| Formula | Space group | Functional | Result |
|---|---|---|---|
| MoPd$_2$ | Immm, No. 71 | HSE06 hybrid DFT | density of states within about 0.2 eV of the Fermi level 0.506 states/eV per atom; mean Fermi velocity 6.011 10⁵ m/s |
| W$_2$Ru$_7$Ni | P3m1, No. 156 | BLYP | density of states within about 0.2 eV of the Fermi level 0.924 states/eV per atom |